Computed values

- Ag7MgAl7TcF32 (P1): HSE06 computed band gap 3.87 eV
- HgBe7Te8 (Pm): r²SCAN computed band gap 1.19 eV
- Sr$_9$B$_8$O$_2$N$_{12}$S$_5$ (C2, No. 5): HSE06 computed band gap 1.68 eV
- tin (P4$_3$2$_1$2, No. 96): r2SCAN+rVV10 computed band gap 0.30 eV; vs lab value: Sn (α (gray tin), Fd-3m): band gap 0.0 eV (zero-gap)
- Al$_4$RhF$_{15}$ (R$\bar{3}$, No. 148): HSE06 computed band gap 4.53 eV
- Lu$_5$MgAl$_5$SiO$_{18}$ (Cm, No. 8): HSE06 computed band gap 5.15 eV
- Tl4TiO4 (I-4): HSE06 computed band gap 2.93 eV
- MgHgO$_2$ (R$\bar{3}$m, No. 166): DD-r2SCANH with spin-orbit coupling computed band gap 3.71 eV